Computed values

MnGaTeO₆ (space group C2/c) (for T = 600 K) was studied in r²SCAN+U, where its median mean free path Λ of thermal energy carriers equals 14 nm, its median velocity of the phonons responsible for heat conduction equals 3.4 km s⁻¹ and its median relaxation time τ of the heat carriers equals 4.2 ps.

lutetium scandium oxide (Lu₁₅ScO₂₄) (space group C2) was studied in r2SCAN meta-GGA, where its largest component of the Pockels tensor equals 0.27 pm/V, its largest EO figure of merit n³r equals 2.11 pm/V and its highest n³r normalized by the relative permittivity in the field direction equals 0.16 pm/V.

Within r2SCAN meta-GGA, Pr2Ta2O7Cl2 (space group C2/m) (at 300 K) is found to have a lattice thermal conductivity κ_L of 6.5 W m⁻¹ K⁻¹, an isotopically pure lattice thermal conductivity of 6.5 W m⁻¹ K⁻¹, a κ_lat (grain size 100 nm) of 4.6 W m⁻¹ K⁻¹, a lattice component of thermal diffusivity of 2.9 mm²/s, a constant-volume heat capacity of 2.25 MJ/(m³ K) and a specific-heat-weighted anharmonic phonon linewidth in percent of frequency of 1.7.

Negative charge carriers (e⁻) in hafnium trisulphide (HfS₃) (space group Cmcm) was studied in HSE06+SOC, where its maximum power factor divided by relaxation time at 900 K with a Seebeck coefficient magnitude of at least 100 μV/K equals 29 ×10¹⁰ W/(m K² s).

Within r²SCAN+rVV10 and r²SCAN, 3R-zirconium(II) chloride (space group R3m) (remark: signs depend on the cell's orientation) is found to have a piezoelectric charge coefficient d15 of 0.5 pC/N, a piezoelectric charge coefficient d22 of 0.3 pC/N, a piezoelectric charge coefficient d31 of 0.0 pC/N and a piezoelectric charge coefficient d33 of 0.5 pC/N.

Within r2SCAN meta-GGA, ZnSiAsP (space group I2₁2₁2₁) (for T = 600 K) is found to have a third-order force as a percentage of the second-order force for classical thermal displacements of 22, a four-phonon percentage of the total scattering rate of heat-carrying phonons of 12 and a wave-like tunneling share of κ_L in percent of 2.

Within r²SCAN+SOC, negative charge carriers (e⁻) in triclinic bismuth orthotantalate is found to have a S (600 K, doping 1e+18 cm⁻³) of -715 uV/K, a S (600 K, doping 1e+19 cm⁻³) of -516 uV/K, a S (600 K, doping 1e+20 cm⁻³) of -319 uV/K and a S (600 K, doping 1e+21 cm⁻³) of -126 uV/K.

Within r2SCAN meta-GGA, yttrium carbide (Y₄C₇) (space group P2₁/c) (for T = 300 K) is found to have a median mean free path Λ of thermal energy carriers of 41 nm, a median velocity of the phonons responsible for heat conduction of 3.1 km s⁻¹ and a median relaxation time τ of the heat carriers of 14 ps.